α-aluminium oxide (space group R-3c), H_i-Mg_Al associate, charge +2, spin 1, about C1 symmetry, nucleus: O with 3 Al at 1.90 to 1.99 Å, with the most spin | DFT-HSE06 | isotropic part of the ¹⁷O hyperfine tensor: -27.4 MHz | ¹⁷O anisotropic hfi parameter (A∥ − a)/2: -60.7 MHz | nuclear quadrupole coupling constant of ¹⁷O: -12.6 MHz | asymmetry parameter η: 0.14 | Voronoi atomic spin population ρ: 0.799 electrons | PAW-sphere s spin population of the atom: 0.013 electrons
reactant complex of the gas-phase abstraction Ru(EtCp)(dmpd) + H → Ru(CH3C(CH2)CHC(CH2)CH2)(EtCp) + H2, doublet; dmpd: 2,4-dimethylpentadienyl | ωB97X-D3(BJ) | C–H distance (bond broken in the reaction): 1.10 angstrom | Mayer bond order of the C–H bond broken in the reaction: 0.95 | hydrogen–hydrogen distance for the bond formed by the reaction: 2.39 angstrom | bond order (Mayer) of the H-H bond created by the reaction: 0.00
α-quartz silicon dioxide (space group P3_221), point defect Ir_Si, charge 0, spin 3/2, about C1 symmetry, nucleus: Si with 4 O at 1.61 to 1.62 Å, 3.19 Å from the atom with the most spin | DFT-HSE06 (remark: the isotropic part lacks core polarization) | isotropic ²⁹Si hyperfine parameter A_iso: -3.08 MHz | anisotropic ²⁹Si hyperfine constant b (A∥ = a + 2b): -0.76 MHz
the second transition state in the aqueous cleavage of the Si-N bond of Si(NH2)3-N(SiH3)2 (a cluster model of silicon nitride) by water, 3 further explicit waters, in pure water, associative path; at this point: H transfer | ωB97M-V/SMD//B3LYP-D4 | Wiberg index of the scissile Si–N bond to the leaving group: 0.44 | net atomic charge of the silicon centre from intrinsic atomic orbitals: 1.71 e | IAO atomic charge on the departing N atom: -1.16 e
Cu_6 on TiN(111) whose next N layer is fully replaced by NH, most stable structure located, not reacted with the substrate | DFT-PBEsol (remark: the same calculation in r2SCAN+rVV10 missed its lab check; an idealized termination) | average adatom–adatom binding energy per atom of the cluster, isolated-adatom reference (positive = attractive): 0.23 eV | adatom detachment energy (one atom, final state an isolated adatom): 0.46 eV | ΔE per atom relative to bulk metal: 1.49 eV | mean adsorption energy per atom relative to free atoms (positive = exothermic): 2.59 eV | E_frag (4 + 2 atoms, fragments adsorbed): 0.74 eV | E_frag (3 + 3 atoms, fragments adsorbed): 0.57 eV
reaction Ru(Me-amd)2(CO)2* → Ru(Me-amd)2(CO)* + CO* on Ru(0001) precovered with 12.6 Si per nm², 1.59 nm² cell, Me-amd: N,N'-dimethylacetamidinate | rev-vdW-DF2 (remark: this method missed its lab check on clean surfaces' barriers; the layer has a lower arrangement that the search missed; the surface itself rearranges; the layer rearranges into a lower form than its reference; the search may have missed a lower arrangement of the layer; DFT didn't follow the whole path; it binds differently on the clean surface) | difference in gas-referenced transition-state energy between the covered and clean surfaces (covered − clean): 2.79 eV
interstitial H in a-InGaZnO4 cooled at a rate of 3 K ps⁻¹, sample #6, 168 atoms | DFT-HSE06 (remark: a learned potential made the glass; the activation energy is too high, to judge by measurements) | long-range migration enthalpy Em from the ground-state site, q = +1: 1.61 eV
vacancy-compensated Zr-doped zinc-blende Al0.75Sc0.25N (Zr on 12.5% and vacancies on 4.17% of cation sites), zero external stress, random alloy modelled by one Al28Sc12Zr6N48 SQS | HSE06 on r²SCAN+rVV10 geometries (remark: not checked against measurements) | total energy difference with respect to the wurtzite phase: 161.3 meV per formula unit
Pca2_1 ZrO2:Sc with 6.25% Sc on the cation sublattice and 1.56% compensating plus 1.56% uncompensated V_O on the O sublattice, no applied stress, one quasirandom Zr30Sc2O62 supercell, single-domain homogeneous reversal, Pbcm-mediated, O crossing from one side of the cation planes to the other | r²SCAN+rVV10 (remark: this method missed its lab check; real films switch at far lower fields) | intrinsic coercive field from max. dE/dP along the path, forward switching: 13.9 MV/cm | intrinsic Ec from the steepest slope of the path (backward): 13.4 MV/cm
Ni replacing Si at the Σ11 (113)[1-10] STGB in fluorite-structure CoSi2, on a Si site at a distance of 1.5 Å from the grain boundary plane, 1 solute atom per 0.94 nm² of boundary | DFT-r2SCAN (remark: not checked against measurements) | segregation energy from substitutional solution in the CoSi2 bulk (negative when the solute is bound): -0.90 eV
rhodium aluminide (space group Pm-3m), unsupported (110) film with a thickness of 0.63 nm, made, conduction along [001] at 300 K, 3 atomic planes thick | PBEsol on rescaled r²SCAN geometries (remark: not checked against measurements) | ballistic conductance per unit width: 6.87 G₀/nm | specific ballistic conductance Gb/A: 0.844 ×10¹⁵ S/m² | ballistic conductance per unit area normalised by its bulk value: 1.75 | conductivity relative to bulk at the same constant relaxation time: 1.34
aqueous [In(C4H4O6)(H2O)4]⁺, octahedral, singlet, ligand bound by 1 alcohol O and 1 carboxyl O, protonated at alcohol O and carboxyl O; ligand, in any protonation state: L-tartrate | B3LYP-D4/C-PCM with no outer waters | r(O–H) for the most positive H: 0.974 angstrom | ZPVE: 501.8 kJ mol⁻¹ | coordination number of the In center: 6